Simulation summary

CSi₂N₄ (P2₁/m) by SevenNet-0+D3(BJ) (machine-learned potential) → cell volume per atom 9.1 A^3/atom
(112̄0) RbLaO₂ surface (R3̄m), t_film = 5.6 Å by HSE06@PBE → calculated band gap 2.68 eV
Ga₄LuIn₃O₁₂ (R3) by PBEsol → hole effective mass (harmonic mean over directions) 2.886 m_e
VSnS₄ (C2/m), two-dimensional crystal, layer number N = 1 by rVV10 (remark: doubtful: the cells may differ in a second way, such as a distortion that only some of them made, so their differences needn't come from the stated change) → E_vac − EF 6.19 eV
Co₃Ag (I4/mmm) by MACE-MPA-0 (machine-learned potential) → second-order elastic constant C44 78.29 GPa, Poisson's ratio (Hill) 0.349
periclase (magnesia) by HSE06@PBE → calculated maximum gap around the Fermi energy 6.633 eV, calculated highest occupied to lowest unoccupied eigenvalue gap 6.633 eV; vs measured: band gap = 7.7 eV (rock salt)
β-MoSi2 (P6222), (0001) surface, 4.4 Å film by PET-OMat-S (machine-learned potential) → surface formation energy 1.89 J m-2
Sc₂GaN₃ (I4/mmm) by PBEsol → cell volume per atom 10.7 A^3/atom
(110) chalcopyrite BeSnP₂ surface, t_film = 5.7 Å by HSE06@PBE → E_vac − E_VBM 5.68 eV
(100) SnMgO₂ surface (P4/nmm), t_film = 9.3 Å by PBE → EA 3.69 eV
(112̄0) BeSnAs₂ surface (R3m), t_film = 6.0 Å by HSE06 → E_vac − E_VBM 5.42 eV
WMoSe3Te (P3m1), neutral Se vacancy (site 6 of 6), 36-atom cell, from the pure elements by r2SCAN+D3(BJ) → formation energy E_f 3.35 eV
ordered Sn₀.₅Si₁.₅Ge₃Pb (P31m), neutral vacancy on the lead sublattice, 36-atom supercell by r2SCAN+rVV10 → calculated highest occupied to lowest unoccupied eigenvalue gap 0.000 eV
CaF2 (Fm-3m), (111) surface, 9.4 Å film by HSE06@PBE → EA 1.10 eV
GeSSe (P-3m1), neutral S-on-Ge antisite (next to 6 Se), 54-atom cell, from the pure elements by r2SCAN (remark: doubtful: it includes the strain energy of another functional's geometry) → formation energy E_f 1.42 eV
LiPdGa₂ (Fm3̄m), neutral vacancy on the palladium sublattice, relative to the pure elements, supercell of 32 atoms by MACE-MPA-0 (machine-learned potential) → formation energy E_f 2.04 eV